First-principles data

ZrO2(110) [Pca2_1]/Lu2WO6(001) [P2/c] interface | r2SCAN+rVV10 | interfacial work of separation: 3.56 J/m² | shortest nearest-neighbor distance across the interface: 1.90 Å | interface dipole (ID): -0.140 eV
RhF3(01-12) [R-3c]/ZnO(10-10) [P6_3mc] interface | r2SCAN+rVV10 | interfacial work of separation: 1.38 J/m² | shortest nearest-neighbor distance across the interface: 1.92 Å | interface dipole (ID): 2.11 eV